Simulation summary

Q: What does r²SCAN+rVV10 give for one lead atom on an unsupported 1H-phase MoTe2 monolayer with one tellurium vacancy on the upper side (relaxed adsorption configuration, approached from below) (remark: this method missed its lab check)?
A: The h above the central plane of the sheet is -4.22 Å.

Task: estimate the r²SCAN+rVV10 result for one Cd atom on free-standing monolayer 1H-WSe2 with O in place of one Se of the upper face (at the transition state for passing through).
Answer: h above the central plane of the sheet -1.61 Å, net Bader charge of Cd 0.61 e, m_Hirshfeld(Cd) 0.09 Bohr magnetons, total magnetic moment 0.0 Bohr magnetons, closest Cd–Se distance 2.36 Å and closest Cd–W distance 2.69 Å